rev-vdW-DF2 gives C1 Mo1 Ti1 (No. 166) a calculated electronic band gap of 0.00 eV.

optB86b-vdW predicts that Mo1 Nb1 Se1 Te3 (No. 156) (-3% biaxial strain in the (0001) plane) has a calculated electronic band gap of 0.00 eV.

HSE06 gives Al4 Ni3 Ru1 (No. 229) a calculated electronic band gap of 0.00 eV.

optPBE-vdW gives Al3 Ba1 Pt1 (No. 107) a calculated electronic band gap of 0.00 eV.

PBEsol predicts that B1 Ga3 N3 P1 (No. 156) has a calculated electronic band gap of 0.38 eV.

HSE06 predicts that Hf2 Zn1 Zr3 (No. 123) has a calculated electronic band gap of 0.00 eV.

HSEsol gives Cr1 Mo1 W2 (No. 225) a calculated electronic band gap of 0.00 eV.

r2SCAN0+SOC predicts that Cd1 Pb4 S1 Te4 (No. 166) (+2% uniaxial strain along [1-100]) has a calculated electronic band gap of 1.08 eV.

LDA predicts that MgPt2 (P-62m) has a calculated electronic band gap of 0.00 eV.

LDA gives Hf1 S6 Ti2 (No. 162) (on the lattice of HfNb2S6) (remark: doubtful: the gap is so narrow that the bands may be crossed or inverted) a calculated electronic band gap of 0.04 eV.

LDA (VWN) predicts that Ga1 O1 (No. 71) has a calculated electronic band gap of 1.73 eV.

HSE06 gives K1 Mg2 Na1 P2 (No. 99) a calculated electronic band gap of 2.23 eV.

TASK predicts that Au1 C4 Cu1 Rb2 (No. 47) (at 0.5 GPa) has a calculated electronic band gap of 2.53 eV.

DD-RSH-CAM gives Ge1 O8 Ti1 Zr2 (No. 82) (on the lattice of Zr2GeSiO8) a calculated electronic band gap of 6.39 eV.

vdW-DF-C09 predicts that O6 Pt1 Sr1 W1 (No. 149) (on the lattice of BaPtWO6) has a calculated electronic band gap of 1.75 eV.

LDA predicts that HfZrAu2 (Pmmm) has a calculated electronic band gap of 0.00 eV.

LDA predicts that Cd1 Pb2 Sn1 Te4 (No. 166) has a calculated electronic band gap of 0.00 eV.

HSE06 gives Br4 Cu2 Zn1 (No. 111) (at 4.5 GPa) a calculated electronic band gap of 2.89 eV.

DD-r2SCANH predicts that CsRb2Au3As2 (R-3m) has a calculated electronic band gap of 2.11 eV.

HSE06 predicts that As1 Bi1 O1 Sr4 (No. 107) has a calculated electronic band gap of 1.70 eV.

r2SCAN0 predicts that ScIn3Se6 (R3m) has a calculated electronic band gap of 1.75 eV.

OFR2 gives Ca3 Se8 Sr1 (No. 3) a calculated electronic band gap of 0.49 eV.

vdW-DF3-opt1 gives InAl3N2As2 (P3m1) (at 10 GPa) a calculated electronic band gap of 0.00 eV.

HSE06 predicts that Ag1 Al2 Cu1 (No. 67) has a calculated electronic band gap of 0.00 eV.